Calculated properties

With r2SCAN+D4, we obtain for Ti2Te [P4/nmm] a density of 5.71 g/cm³, an energy above competing phases of 67 meV/atom and a states at Fermi level of 0.42 per eV per atom. Calculations on zinc molybdate (ZnMoO4) [C2/m] with DFT-r2SCAN yield a density of 4.94 g/cm³, an energy above competing phases of 14 meV/atom and a cohesive energy of 5.05 eV/atom. In the lab, ZnMoO4 (P-1) shows a density of 4.34 g/cm³. With DFT-r2SCAN, we obtain for Rh5Si3 [Pbam] a density of 9.41 g/cm³, an energy above competing phases of 42 meV/atom, a cohesive energy of 5.93 eV/atom and a states at Fermi level of 0.51 per eV per atom. In experiments on it, the density is 9.562 g/cm³ (X-ray). Calculations on Ta3Mo3N4 [P4mm] with DFT-r2SCAN yield a density of 12.72 g/cm³, an energy above competing phases of 62 meV/atom, a cohesive energy of 6.85 eV/atom and a states at Fermi level of 0.30 per eV per atom. With r2SCAN+U, we obtain for MgMn(BO3)2 [R-3] a density of 3.75 g/cm³ and an energy above competing phases of 8 meV/atom. Calculations on Sc3BeB5 [P-62m] with DFT-r2SCAN yield a density of 3.44 g/cm³, an energy above competing phases of 59 meV/atom, a cohesive energy of 5.93 eV/atom and a states at Fermi level of 0.29 per eV per atom. Calculations on Nb3B2C2 [R-3m] with rev-vdW-DF2 yield a density of 7.44 g/cm³, an energy above competing phases of -5 meV/atom and a states at Fermi level of 0.30 per eV per atom. With DFT-r2SCAN, we obtain for HgBe4Te4S [R3m] a density of 5.58 g/cm³, an energy above competing phases of 114 meV/atom and a cohesive energy of 3.22 eV/atom. With DFT-r2SCAN, we obtain for BaAg8 [Cmcm] a density of 8.22 g/cm³, an energy above competing phases of 37 meV/atom, a cohesive energy of 2.85 eV/atom and a states at Fermi level of 0.28 per eV per atom. Calculations on Sr4Ga4Al3Ge16 [P-43n] with DFT-r2SCAN yield a density of 5.03 g/cm³, a cohesive energy of 3.69 eV/atom and a states at Fermi level of 0.171 per eV per atom. With r2SCAN+rVV10, we obtain for CaNiCo2O6 [R-3] a density of 4.71 g/cm³, an energy above competing phases of 13 meV/atom and a cohesive energy of 5.15 eV/atom. Calculations on GePN3 [Cc] with DFT-r2SCAN yield a density of 4.03 g/cm³, an energy above competing phases of 28 meV/atom and a cohesive energy of 4.60 eV/atom. With DFT-r2SCAN, we obtain for Dy2MgTa2WN6 [Cmcm] a density of 11.97 g/cm³ and an energy above competing phases of 50 meV/atom. Calculations on Be3In2Te4 [I-4m2] (no spin) with DFT-r2SCAN yield a density of 5.46 g/cm³, a cohesive energy of 3.16 eV/atom and a states at Fermi level of 0.081 per eV per atom. With DFT-r2SCAN, we obtain for AlTa3O6 [P6_322] a density of 10.12 g/cm³, an energy above competing phases of 127 meV/atom and a cohesive energy of 7.13 eV/atom. With DFT-r2SCAN, we obtain for CsCl-type VMn a density of 6.68 g/cm³, an energy above competing phases of -57 meV/atom, a cohesive energy of 4.17 eV/atom and a states at Fermi level of 0.62 per eV per atom. Calculations on KTe2 [C2/c] with r2SCAN+rVV10 yield a density of 4.28 g/cm³, an energy above competing phases of 38 meV/atom, a cohesive energy of 2.64 eV/atom and a states at Fermi level of 0.02 per eV per atom. With r2SCAN+U, we obtain for MgCr2O(PO4)2 [Pnma] a density of 3.60 g/cm³ and an energy above competing phases of 40 meV/atom. With DFT-r2SCAN, we obtain for LiNiAl4As2 [R-3m] a density of 3.81 g/cm³, an energy above competing phases of 17 meV/atom, a cohesive energy of 3.88 eV/atom and a states at Fermi level of 0.15 per eV per atom. With r2SCAN+rVV10, we obtain for Cs2CdSnSe4 [C2/c] a density of 4.76 g/cm³, an energy above competing phases of -14 meV/atom and a cohesive energy of 3.17 eV/atom. Calculations on PbTiS3 [Pnma] with DFT-r2SCAN yield a density of 5.28 g/cm³, an energy above competing phases of 14 meV/atom and a cohesive energy of 4.42 eV/atom. When PbTiS3 (tetragonal) is measured, the density is 5.6 g/cm³ (experimental density). Calculations on copper dialuminide (CuAl2) [Cmce] with r2SCAN+rVV10 yield a density of 4.28 g/cm³, an energy above competing phases of 31 meV/atom, a cohesive energy of 4.04 eV/atom and a states at Fermi level of 0.20 per eV per atom. When CuAl2 (θ, tetragonal, I4/mcm) is measured, the density is 4.34 g/cm³. With DFT-r2SCAN, we obtain for TiCu5AgBe3 [P4mm] a density of 7.20 g/cm³, an energy above competing phases of 102 meV/atom, a cohesive energy of 3.87 eV/atom and a states at Fermi level of 0.33 per eV per atom. With DFT-r2SCAN, we obtain for Cs2Sc(HPO3)2Cl [P-3] a density of 3.24 g/cm³ and a cohesive energy of 4.83 eV/atom.